Within DFT (r2SCAN), cubic MoZn3 [No. 221] is found to have a real part of the relative permittivity at 633 nm of 12 and an ε″(633 nm) of 11. orthorhombic ZrNbAs [No. 59] was studied in DFT (r2SCAN), where its real part of the relative permittivity at 633 nm equals 3.3 and its ε″(633 nm) equals 22. Ta5Al3 [C2/m] was studied in DFT (r2SCAN), where its real part of the relative permittivity at 633 nm equals 4.8 and its ε″(633 nm) equals 23. triclinic Pd2Pt5P2 [No. 2] was studied in DFT (r2SCAN), where its real part of the relative permittivity at 633 nm equals -3.3 and its ε″(633 nm) equals 22. Within DFT (r2SCAN), Ni9Ge4B2 [I-42m] is found to have a real part of the relative permittivity at 633 nm of -2.8 and an ε″(633 nm) of 21. Within DFT (r2SCAN), rhombohedral LaMgPt2 [No. 166] is found to have a real part of the relative permittivity at 633 nm of -0.53 and an ε″(633 nm) of 20. RuPdAl2 [P4/mmm] was studied in DFT (r2SCAN), where its real part of the relative permittivity at 633 nm equals 1.6 and its ε″(633 nm) equals 21. Within DFT (r2SCAN), orthorhombic Y6RuIr5 [No. 71] is found to have a real part of the relative permittivity at 633 nm of -8.9 and an ε″(633 nm) of 9.8. rhombohedral LaRu2RhGa4 [No. 166] was studied in DFT (r2SCAN), where its real part of the relative permittivity at 633 nm equals 1.0 and its ε″(633 nm) equals 16. Within DFT (r2SCAN), FrGaGe [P-6m2] is found to have a real part of the relative permittivity at 633 nm of 6.3 and an ε″(633 nm) of 6.4. Mg5Zn2Sn [I4/mcm] was studied in DFT (r2SCAN), where its real part of the relative permittivity at 633 nm equals -23 and its ε″(633 nm) equals 22. hexagonal V4ZnC2As [No. 187] was studied in DFT (r2SCAN), where its real part of the relative permittivity at 633 nm equals -0.46 and its ε″(633 nm) equals 20. Y2Al2Sn [Cmmm] was studied in DFT (r2SCAN), where its real part of the relative permittivity at 633 nm equals -2.7 and its ε″(633 nm) equals 29. Within DFT (r2SCAN), orthorhombic MgRhGe2 [No. 63] is found to have a real part of the relative permittivity at 633 nm of 2.2 and an ε″(633 nm) of 22. tetragonal MgIr3In2 [No. 123] was studied in DFT (r2SCAN), where its real part of the relative permittivity at 633 nm equals -1.9 and its ε″(633 nm) equals 18. cubic EuZn13 [No. 226] was studied in DFT (r2SCAN), where its real part of the relative permittivity at 633 nm equals -5.0 and its ε″(633 nm) equals 42.